Computed values

Q: What does DFT (r2SCAN) give for Tl2Fe3S4 (Ibam)?
A: The number of electrons in occupied 6s states per Tl atom is 1.9, the centre of gravity of the occupied Tl 6s states with respect to the top of the valence band is -5.28 eV, the number of electrons in occupied 6p states per Tl atom is 0.9, the number of electrons in occupied 3d states per Fe atom is 6.4, the centre of gravity of the occupied Fe 3d states with respect to the top of the valence band is -3.28 eV and the number of electrons in occupied 3p states per S atom is 4.8.

Task: estimate the r²SCAN+rVV10 result for C<sub>16</sub>H<sub>17</sub>ClO (P-1).
Answer: number of electrons in occupied 3p states per Cl atom 5.1 and centre of gravity of the occupied Cl 3p states with respect to the top of the valence band -3.54 eV